Computed values

Compound; Symmetry; System; Functional; Remark; Defect formation energy [eV]
BrCl₂IMn₂; Cm; neutral V_I, 24-atom cell, from the pure elements; PET-OMat-S (machine-learned potential); doubtful: it includes the strain energy of another functional's geometry; 1.98
Ba₂NbO₆Tl; R3̄; neutral V_Ba, 40-atom cell, from the pure elements; r²SCAN+rVV10; -; 10.17
AlInSe₃; Cmc2₁; neutral In_Al, 30-atom cell, from the pure elements; HSE06+D3(BJ); doubtful: it includes the strain energy of another functional's geometry; 0.81
Cu₂MgSr; P6₃/mmc; neutral Cu_Mg, 32-atom cell, from the pure elements; HSE06; doubtful: it includes the strain energy of another functional's geometry; 0.13
L12 MnPd3; Pm-3m; neutral Mn vacancy, 32-atom cell, Mn-rich; HSE06; doubtful: it includes the strain energy of another functional's geometry; 3.00
Cd₈SSeTe₆; R3m; neutral Cdᵢ, 48-atom cell, from the pure elements; PET-OMAD-S (machine-learned potential); -; 1.51
Ba₂BiO₆Ta; R3̄; neutral Ta_Bi, 40-atom cell, from the pure elements; r2SCAN; -; -1.94
Ag₂LaPd₄; I4/mmm; neutral Ag_Pd, 28-atom cell, from the pure elements; SOGGA; doubtful: it includes the strain energy of another functional's geometry; 0.15
C₂IrTa₄; Cmcm; neutral V_Ta (4-fold site), 42-atom cell, from the pure elements; PET-OMat-S (machine-learned potential); -; 4.39
HgSe₂Tl₂; P2₁/c; neutral Se_Hg, 30-atom cell, from the pure elements; GAM; doubtful: it includes the strain energy of another functional's geometry; 0.98
Pb₄S₃Se; Fmm2; neutral S_Se, 32-atom cell, from the pure elements; PET-OMAD-S (machine-learned potential); -; -0.10
K₂MoO₃S; C2/m; neutral Moᵢ, 28-atom cell, from the pure elements; r2SCAN; -; 3.87
Hg₅Te₆Zn; P3m1; neutral V_Te (site 6 of 6), 48-atom cell, from the pure elements; MACE-MPA-0 (machine-learned potential); -; 1.23
Ge₃Ir₆SiY; P6̄m2; neutral V_Ge, 33-atom cell, from the pure elements; r²SCAN+D3(BJ)+SOC; doubtful: it includes the strain energy of another functional's geometry; 3.40
SbTaTi₂; P4₂/mmc; neutral Ti_Sb, 32-atom cell, from the pure elements; HSE06; doubtful: it includes the strain energy of another functional's geometry; 1.02
Ba₄IrSr₅; I4/mmm; neutral V_Sr (14-fold site), 30-atom cell, from the pure elements; HSE06; doubtful: it includes the strain energy of another functional's geometry; 1.54
K2Sb2SeTe3; P1; neutral Te-on-Se antisite, 32-atom cell, from the pure elements; PBEsol; -; 0.41
Al₂HfMg; P4/mmm; neutral Mg_Hf, 32-atom cell, from the pure elements; r²SCAN+rVV10+SOC; -; 1.45
GdO₄Pd₂; I4₁/a; neutral V_O, 28-atom cell, from the pure elements; MACE-MPA-0 (machine-learned potential); -; 2.62
AuGa₃Sc₄; P4/mmm; neutral Au_Ga (site 2 of 2), 32-atom cell, from the pure elements; r²SCAN+rVV10; doubtful; -0.56
NbS₃Se₅W₃; Cm; neutral V_W (site 1 of 3), 24-atom cell, from the pure elements; vdW-DF-cx; doubtful: it includes the strain energy of another functional's geometry; 5.00
Al₃Ga₄N₇; Cm; neutral V_Ga (site 4 of 4), 28-atom cell, from the pure elements; PBEsol; -; 7.62
Hf₃S₇SeZr; Pm; neutral V_S (site 1 of 7), 24-atom cell, from the pure elements; rVV10; -; 4.29
N₈Sc₅Y₃; C2/m; neutral Scᵢ, 32-atom cell, from the pure elements; r2SCAN; doubtful; 5.59